DFT results

Crystal  Symmetry  Method  Wavelength of the reflectance dip [nm]  Reflectivity at the bottom of the spectral dip [%]
RhGa3  Cmcm  DFT-r2SCAN  520  49
ZrIrIn5  P4/mmm  DFT-r2SCAN  480  47